Compound	Theory	Result
F-43m AlP(110) on Fd-3m C(110)	r2SCAN+rVV10	minimum interfacial distance 1.82 Å
orthorhombic magnesium heptaboride (011) with a cubic ZrW2(110) overlayer	r2SCAN+rVV10	minimum interfacial distance 2.05 Å; interface dipole Δ -0.832 eV
Fm-3m NbN(100) on I-4 BPO4(100)	r2SCAN+rVV10	minimum interfacial distance 2.08 Å; interface dipole Δ -2.04 eV
orthorhombic AlInN2(010) [wurtzite (10-10)] with a cubic palladium(111) overlayer, lattice match 2	r2SCAN+rVV10	minimum interfacial distance 2.11 Å; interface dipole Δ 0.634 eV
tetragonal AlGaAs2(001) [zincblende (100)] with a tetragonal TiAlN2(001) [rock salt (100)] overlayer	r2SCAN+rVV10	minimum interfacial distance 2.55 Å; interface dipole Δ -2.63 eV
rhombohedral In6WO12(0001) with a hexagonal carbon(0001) overlayer	r2SCAN+rVV10	minimum interfacial distance 2.93 Å; interface dipole Δ -0.755 eV
tetragonal Zr3GeO8(101) with an orthorhombic platinum silicide (100) overlayer	r2SCAN+rVV10	minimum interfacial distance 1.65 Å; interface dipole Δ 1.09 eV
rhombohedral KLaO2(0001) with a cubic rhodium(111) overlayer, lattice match 2	r2SCAN+rVV10	minimum interfacial distance 3.29 Å; interface dipole Δ 3.27 eV
rhombohedral GST124(0001) with a hexagonal Nb4AlC3(0001) overlayer, lattice match 2	r2SCAN+rVV10	minimum interfacial distance 2.75 Å; interface dipole Δ 0.436 eV
hexagonal cadmium sulfide (0001)A with a hexagonal YCu5(0001) overlayer, lattice match 2	r2SCAN+rVV10	minimum interfacial distance 2.71 Å; interface dipole Δ -0.0595 eV
orthorhombic BaCu4S3(011) with a rhombohedral nickel subsulfide (21-31) overlayer	r2SCAN+rVV10	minimum interfacial distance 2.19 Å; interface dipole Δ 0.812 eV
P63/mmc Ru(0001) on I4122 CdAs2(100)	r2SCAN+rVV10	minimum interfacial distance 2.37 Å; interface dipole Δ 0.935 eV
P63/mmc Ti2AlN(0001) on C2/c Bi2Se3O10(100)	r2SCAN+rVV10	minimum interfacial distance 1.76 Å; interface dipole Δ -1.22 eV
Pm-3m ScRh3(111) on P63mc BeO(0001)A	r2SCAN+rVV10	minimum interfacial distance 2.17 Å; interface dipole Δ 1.05 eV
P6/mmm HfB2(11-20) on Pm-3m KZnF3(100), fit 2	r2SCAN+rVV10	minimum interfacial distance 1.50 Å; interface dipole Δ -0.585 eV
cubic lead telluride (100) with a hexagonal carbon(0001) overlayer	r2SCAN+rVV10	minimum interfacial distance 3.43 Å; interface dipole Δ -0.262 eV
orthorhombic yttrium borate (100) with a cubic niobium(110) overlayer	r2SCAN+rVV10	minimum interfacial distance 2.14 Å; interface dipole Δ 2.38 eV
rhombohedral GST124(0001) with a cubic gold(111) overlayer	r2SCAN+rVV10	minimum interfacial distance 2.79 Å; interface dipole Δ 0.871 eV
tetragonal cadmium silicon arsenide (101) with a cubic SrHg(100) overlayer	r2SCAN+rVV10	minimum interfacial distance 2.94 Å; interface dipole Δ -1.10 eV
Fm-3m Pt(111) on R-3m AgInO2(01-12)	r2SCAN+rVV10	minimum interfacial distance 2.07 Å; interface dipole Δ 0.904 eV
Cmcm Hf3AlN(001) on R-3m RbSmSe2(0001)	r2SCAN+rVV10	minimum interfacial distance 3.63 Å; interface dipole Δ 2.00 eV
Fm-3m Pb(111) on C2/m Zn2V2O7(021)	r2SCAN+rVV10	minimum interfacial distance 2.46 Å; interface dipole Δ -1.84 eV
orthorhombic calcium sulfate (001) with a tetragonal titanium trialuminide (101) overlayer	r2SCAN+rVV10	minimum interfacial distance 1.94 Å; interface dipole Δ 1.22 eV
cubic aluminum arsenide (110) with a tetragonal V3B2(201) overlayer	r2SCAN+rVV10	minimum interfacial distance 2.19 Å; interface dipole Δ 0.0862 eV
Fm-3m Pt(110) on Pnma YScO3(001), fit 2	r2SCAN+rVV10	minimum interfacial distance 2.01 Å; interface dipole Δ 0.420 eV
Pm-3m MgAg(100) on Pa-3 SrN2O6(100)	r2SCAN+rVV10	minimum interfacial distance 1.88 Å; interface dipole Δ -1.21 eV
cubic manganese(II) oxide (100) with a cubic lead(111) overlayer	r2SCAN+rVV10	minimum interfacial distance 2.96 Å; interface dipole Δ 0.448 eV
P4/nmm AgLaOS(001) on Fd-3m ZnGa2O4(100)	r2SCAN+rVV10	minimum interfacial distance 2.28 Å; interface dipole Δ -0.576 eV
orthorhombic BiGaO3(100) with a cubic silver(111) overlayer	r2SCAN+rVV10	minimum interfacial distance 2.29 Å; interface dipole Δ 0.671 eV
rhombohedral RbYS2(10-14) with a cubic aluminum(111) overlayer	r2SCAN+rVV10	minimum interfacial distance 2.37 Å; interface dipole Δ 1.34 eV
hexagonal SrCuAs(11-20) with a trigonal Sb2Te(0001) overlayer	r2SCAN+rVV10	minimum interfacial distance 2.77 Å; interface dipole Δ 0.841 eV
monoclinic hafnium triselenide (001) with a cubic titanium nitride (100) overlayer	r2SCAN+rVV10	minimum interfacial distance 2.88 Å; interface dipole Δ -2.23 eV